{"compound": "Be1 C1 N2", "space_group": "I-4m2", "system": "+4.5% (001) biaxial strain", "method": "r²SCAN", "average volume per atom [A^3/atom]": 10.2}
{"compound": "ordered MgS0.25Te0.75", "space_group": "Pmn2_1", "method": "PBEsol", "me* [m_e]": 0.19}
{"compound": "ordered Mg0.4Zn0.6S0.2Te0.8", "space_group": "R3m", "method": "PBEsol", "orientationally averaged effective hole mass (harmonic average) [m_e]": 0.261, "isotropic shear modulus μ (Hill approximation) [GPa]": 19.92, "Hill Young's modulus EH [GPa]": 52.45, "C11 [GPa]": 80.31, "C12 [GPa]": 34.10}
{"compound": "Ga2 Ge1 Te1", "space_group": "I-42d", "system": "at 4 GPa", "method": "DD-r2SCANH", "theoretical bandgap [eV]": 1.36}
{"compound": "La1 Si2 Sr1 Zn2", "space_group": "P-3m1", "method": "r²SCAN", "ρph(300 K) in the ab plane [micro-ohm cm]": 52.52, "e-ph resistivity at room temperature (I ∥ c) [micro-ohm cm]": 665.0, "EPC constant λ": 0.350, "electronic MFP λe (T = 300 K) [nm]": 4.487}
{"compound": "Al1 As1 In2 P2", "space_group": "P3m1", "method": "WC", "remark": "doubtful: it includes the strain energy of another functional's geometry", "E_form [eV/atom]": -0.30}
{"compound": "Cd1 Hg1 Mg4 S6", "space_group": "P3m1", "method": "PET-OMat-S (machine-learned potential)", "C44 [GPa]": 17.20, "Poisson's ratio (Hill)": 0.348, "longitudinal sound speed in the polycrystalline material [km s⁻¹]": 4.741, "vt (polycrystal) [km s⁻¹]": 2.290, "θD^el [K]": 264.8}
{"compound": "C2 N1 O3 Y6", "space_group": "C2/m", "system": "at 4 GPa", "method": "HSE06", "average volume per atom [A^3/atom]": 14.4}